Computed values

When the gas-phase dissociative ionization e⁻ + GeH2(PH3) → GeH(PH3)⁺ + H + 2 e⁻ is calculated with PBE0-D3(BJ)//ωB97X-D3(BJ) (remark: not checked against measurements), the 0 K thermochemical limit for the reaction is 9.63 eV.
When a Zn atom (bonded to 5 O; 3.73 Å from the defect) at an O vacancy holding one H (charge +1; as H on metal; the missing O was bonded to 4 Zn; nearest metals Zn at 1.9 Å, Zn at 2.1 Å, Zn at 2.4 Å, Zn at 2.8 Å and Zn at 2.9 Å) in amorphous In-Ga-Zn oxide (In:Ga:Zn = 1:1:4) is calculated with LAK on r2SCAN geometries (remark: such values missed their lab check; a learned potential made the glass), the electric quadrupole interaction constant C_Q(⁶⁷Zn) is -14.3 MHz.
When the recoil ejection of GeH2 from the surface of Si0.5Ge0.5(100)-(2×1), with one H on each dimer atom, then modified (added HCl: 0.8 per nm²) (kick along the outward normal to the group GeH2 as a whole, which has 1 Ge-Si and 1 Ge-Ge bonds to the surface and whose Ge lies 1.76 Å below the highest atom, 1.22 nm² cell at 0 K, one trajectory after a recoil of 5.417 eV) is calculated with r2SCAN molecular dynamics, the spin magnetic moment within the atom-centered spheres of the GeH2 at 13.99 fs into the trajectory is 0.00 μ_B, the spin magnetic moment within the atom-centered spheres of the GeH2 at 31.59 fs into the trajectory is 0.00 μ_B, the spin magnetic moment within the atom-centered spheres of the GeH2 at 51.39 fs into the trajectory is 0.00 μ_B, the spin magnetic moment within the atom-centered spheres of the GeH2 at 82.85 fs into the trajectory is 0.00 μ_B and the spin magnetic moment within the atom-centered spheres of the GeH2 at 142.75 fs into the trajectory is 0.00 μ_B.
When the reaction 1/2 N2(g) → N(surface) on initially unpassivated copper (110) surface with nitrogen adsorbed to an areal density of 1.4 atoms/nm² (in-plane supercell area: 0.72 nm2) is calculated with rev-vdW-DF2//r2SCAN+rVV10 (remark: r2SCAN+rVV10 missed its lab check), the mean ΔE_rxn from zero up to this coverage is 0.92 eV.
We ran scalar-relativistic Hartree-Fock on the phosphorus–lutetium neutral-atom pair in isolation (pair energy minus the sum of the isolated-atom energies, lowest state found) (remark: not checked against measurements) and found that its interaction energy at a separation of 0.25 Å is 9970.0 eV, its interaction energy at a separation of 0.3 Å is 6314.8 eV, its interaction energy at a separation of 0.35 Å is 4213.7 eV, its interaction energy at a separation of 0.4 Å is 2929.2 eV, its interaction energy at a separation of 0.45 Å is 2086.9 eV and its interaction energy at a separation of 0.5 Å is 1506.3 eV.
When the reaction Al(CH3CH(CH2)CH3)3F* + TiF3* → Al(CH3CH(CH2)CH3)2F* + Ti(CH3CH(CH2)CH3)F3* on Al-terminated Al3Ti(110) is calculated with optB88-vdW//rev-vdW-DF2 (remark: this method puts whole depositions too far uphill), the ΔE of reaction with adsorbates at infinite separation is -0.58 eV.
We ran HSE on a carbon–silicon divacancy (VC–VSi) in 3C-CSi [No. 216] (3C polytype, charge -1, spin 1/2, about Cs symmetry, nucleus: Si with 4 C at 1.88 to 1.89 Å, 4.62 Å from the atom with the most spin) (remark: the isotropic part lacks core polarization) and found that its isotropic hyperfine interaction with the ²⁹Si nucleus is -4.92 MHz and its anisotropic HF interaction constant b for ²⁹Si (defined by A∥ = a + 2b) is -0.91 MHz.
When the clean TiN(100) surface with an adsorbed Pt_6 cluster (most stable horizontal arrangement) is calculated with r2SCAN+rVV10, the min. d(Pt–Pt), intracluster is 2.56 Å, the shortest distance to a surface Ti atom is 2.38 Å, the net atomic charge summed over the cluster, Bader method is -2.55 e, the net Hirshfeld spin moment of the cluster is 0.0 μ_B and the adhesion energy relative to the free cluster frozen in its supported geometry (positive = bound) is 12.41 eV.